Computed values

| formula | method | remark | activation barrier with respect to the separately adsorbed reactants [eV] |
|---|---|---|---|
| conversion of adsorbed N2H4 and adsorbed iodine into adsorbed NH2NH and adsorbed HI on Mo(110) | r2SCAN+rVV10//rev-vdW-DF2 | the same calculation in rev-vdW-DF2 missed its lab check | 2.23 |
| conversion of adsorbed CH3C(O)CHCHCHC and adsorbed oxygen into adsorbed CH3C(O)CHCCHC and adsorbed OH on Ru(0001) | r2SCAN+rVV10//rev-vdW-DF2 | the same calculation in rev-vdW-DF2 missed its lab check | 1.64 |